Calculated properties

Task: estimate the HSE06 ΔSCF on r2SCAN geometries result for P incorporated on the Si sublattice neighboring Ga incorporated on the Si sublattice (P(Si)–Ga(Si)) in quartz (SiO2) in P3_221 (charge 0, atom: Ga with 4 O at 1.78 to 1.90 Å, part of the defect) (remark: such values missed their lab check, which had only other elements).
Answer: Ga 2p core-level binding energy shift relative to substitutional Ga on the Si site in charge state -1 1.36 eV

Q: What does PBEsol on r2SCAN geometries give for vacancy-mediated W diffusion in Al1 Ru1 in Pm-3m (on Al's site, paired with a vacancy of Al, rich limits set by the pure elements or spontaneous vacancies, ignoring other compounds) (remark: the same calculation in r2SCAN missed its lab check; the vacancy wasn't relaxed in its final electronic state; diffusion in real samples may be far faster)?
A: The Ea for diffusion, equilibrium cv, Ru-rich is 7.11 eV and the Ea for diffusion, equilibrium cv, Al-rich is 8.36 eV.

Q: What does DD-PBE0 give for a substitutional nitrogen impurity (N_O) in amorphous In-Ga-Zn-O of composition In:Ga:Zn = 4:2:3 (at an O site originally bonded to Zn at 1.94 Å, In at 2.12 Å, In at 2.24 Å, In at 2.28 Å, Fermi level at the conduction band minimum, against ½N2 and ½O2) (remark: a learned potential made the glass; not checked against measurements, and a related check on crystals missed; a single hole may be bound too weakly; one site in one model)?
A: The E^f (q = 0) is 4.83 eV.

Task: estimate the PBE0-D3(BJ)//ωB97X-D3(BJ) result for gaseous AlH2(OtBu) (name: (tert-butoxo)dihydridoaluminium) (remark: not checked against measurements; the ion is at best metastable).
Answer: adiabatic electron affinity (EA_a) 0.22 eV and VDE (anion) 1.00 eV

Task: estimate the r2SCAN on r2SCAN+rVV10 geometries result for a polar o-phase (Pca21) ZrO2 (101) film with 8 layers of metal ions and vacuum on both sides (polar axis c, with 1 × (O²⁻ added on the positive face and O²⁻ taken off on the negative face) per 37 Å² cell) (remark: not checked against measurements; includes the effect of the field from its faces' net charge).
Answer: surface excess energy per unit area relative to the parent crystal, averaged over both sides 1.759 J/m², E − E(bulk monoclinic P21/c) 558.8 meV per cation and total-energy difference from the pristine slab per charge pair introduced at the surfaces (negative = stabilizing) -0.659 eV

Task: estimate the HSE result for V_O with added N near the a-Al2O3/a-In3GaZn2O8 interface (5.2 Å into the amorphous Al2O3 from interface 1) (remark: one site in one model; shallow levels aren't counted).
Answer: energetically favored charge state with the Fermi level at the top of the valence band of amorphous In3GaZn2O8 1 e and defect charge state with the Fermi level at the conduction band edge of amorphous In3GaZn2O8 -1 e

Task: estimate the r²SCAN result for P42/nmc Hf0.5Zr0.5O2 containing 12.5 cation% La, 6.25 cation% Si and compensating vacancies on 3.12% of O sites (stress-free, one quasi-random Hf13Zr13La4Si2O62 cell) (remark: the same calculation in r2SCAN+rVV10 missed its lab check; the tetragonal cell is distorted, and is tetragonal only on average).
Answer: total energy relative to the ferroelectric orthorhombic phase (Pca21) -43.1 meV per formula unit

Task: estimate the LC-ωPBE-D3(BJ)/SMD//B3LYP-D4 with no outer waters result for the aqueous conversion of [YF4(OH)(H2O)2]²⁻ (pentagonal bipyramidal, singlet) to [YF4(OH)]²⁻ (trigonal bipyramidal, singlet) (balanced by liquid water) (remark: not checked against measurements).
Answer: standard-state Gibbs free energy change (25 °C) -24.2 kJ/mol

Task: estimate the DD-RSH-CAM result for N incorporated on the P sublattice (N(P)) in As1 In4 P3 in P-43m (an ordered alloy).
Answer: dNN(N–In) at q = 0 2.24 Å and off-center distance of the N dopant, charge state 0 0.00 Å

Q: What does r²SCAN give for Ag1 Mo6 Se8 in R-3 (r2SCAN structure)?
A: The (ρ₀λ)_a, constant mean free path is 39.3 ×10⁻¹⁶ Ω m², the ρλ along the c axis at constant λ is 37.7 ×10⁻¹⁶ Ω m² and the ρλ product (constant mean free path, from the direction-averaged conductivity) is 38.8 ×10⁻¹⁶ Ω m².

Q: What does transition-state theory on r2SCAN+rVV10 give for the reaction aniline → NHPh* + H* (by N-H scission, opening one of the surface's Si-Si bonds) on 2×1-reconstructed Si(100) with both atoms of each dimer terminated by one Cl apiece (1.18 nm² cell, gas at 10 Pa) (remark: this method missed its lab check on sticking probabilities; with estimated vibrations)?
A: The log10 A (s⁻¹), reaction from the adsorbed state, 250 °C is 11.0 and the log10 of the first-order rate constant for reaction of the adsorbed species, in s⁻¹, at 250 °C is -2.9.

Task: estimate the r2SCAN+rVV10 result for an F atom (in F3S; bonded to S; F-S 1.59 Å; one of 2 alike) of reacted SF6 (split into F3S (on Si) and 3 × F (on Ti)) on clean C54-TiSi2(001) (coverage 0.64 per nm²) (remark: the thin slab distorts; the surface is metastable, as it has a lower form; other products may be lower).
Answer: vertical offset Δz from the highest non-H atom of the pre-adsorption surface 2.8 Å

Task: estimate the ωB97M-V//ωB97X-D3(BJ) result for the gas-phase dissociative electron attachment e⁻ + AlCl(NMe2)2 → AlCl(NMe2) + NMe2⁻ (remark: not checked against measurements).
Answer: thermodynamic threshold (T = 0 K) 3.51 eV

Q: What does PW6B95-D3(BJ)//ωB97X-D3(BJ) give for the product complex of the gas-phase silylation Ni(CH2CHCH2)Cp + SiH2Cl2 → Ni(SiHCl2)Cp + CH3CHCH2 (singlet) (remark: not checked against measurements)?
A: The enthalpy relative to the separated reactants at 298 K is -86.3 kJ/mol.

Q: What does HSE06 on r2SCAN geometries give for an O atom (bonded to 2 In and 1 Ga; 3.08 Å from the defect) at interstitial H (charge -1; as H on metal; nearest metals Zn at 1.7 Å, Ga at 1.7 Å, Ga at 3.1 Å, In at 3.4 Å and In at 3.4 Å) in amorphous InGaZnO4 (remark: such values missed their lab check; a learned potential made the glass; usually not the lowest form at this charge; includes a lasting rearrangement of the glass)?
A: The ¹⁷O QCC (C_Q) is 6.06 MHz.

Q: What does B3LYP-D4/C-PCM give for hydrolysis of the Si–O bond in the SiO2 cluster model Si(OH)3-OSi(OH)F2 by H2O in aqueous solution (3 further explicit waters, in pure water, associative path) (remark: this method missed its lab check)?
A: The free-energy increase ΔG at 25 °C between the two states identified by ωB97M-V as setting the barrier is 63.7 kJ/mol.